## regular Si-O bond near the interface of an amorphous SiO2 film on β-Ga2O3(-201), 1.7 Å into the amorphous SiO2 from interface 1, total charge 0, reaction: Si-O + H2O → Si-OH + H-O
HISS results
remark: one path at one site in one model; the bonds that change differ from those named; not checked against measurements
formation energy of the initial state from the neutral site and gas-phase H2O: 0.72 eV
energy of the transition state with respect to the neutral site plus free H2O: 0.74 eV
energy of the reaction-path end point relative to the neutral site and H2O at infinite separation: -0.40 eV

## regular Si-N bond near the Si3N4/Si(001) interface, 1.8 Å into the amorphous Si3N4 from interface 1, total charge 0, reaction: among the atoms of Si-N + H2O, a step that breaks Si-N and O-H and forms Si-O and N-H
r²SCAN+rVV10 results
remark: one path at one site in one model; not checked against measurements
formation energy of the initial state from the neutral site and gas-phase H2O: -0.04 eV
energy of the reaction-path end point relative to the neutral site and H2O at infinite separation: -0.20 eV

## intact La–O bond near the amorphous La2O3/amorphous SiO2 interface, 0.1 Å into the amorphous SiO2 from interface 1, total charge 0, reaction: La-O + H2O → La-OH + H-O
r²SCAN results
remark: one path at one site in one model; the bonds that change differ from those named; an end point may not be fully relaxed; not checked against measurements
formation energy of the initial state from the neutral site and gas-phase H2O: -0.73 eV
energy of the transition state with respect to the neutral site plus free H2O: 1.99 eV
energy of the reaction-path end point relative to the neutral site and H2O at infinite separation: 1.83 eV

## regular Al-O bond near the interface of Al2O3 on Ge(001), 0.9 Å into the amorphous Al2O3 from interface 1, the upper (001) face of Ge against Al2O3, total charge 0, reaction: Al-O + H2O → Al-OH + H-O
r²SCAN+rVV10 results
remark: one path at one site in one model; an end point may not be fully relaxed; the path dips below its start; not checked against measurements
formation energy of the initial state from the neutral site and gas-phase H2O: -0.62 eV